Computed values

1. rocksalt MgSe (Fm-3m, #225): GGA-PBE volume 20.8 Å³/atom
2. Ir2PdNiSi4 (Pm): MACE-MPA-0 (machine-learned potential) volume 14.0 Å³/atom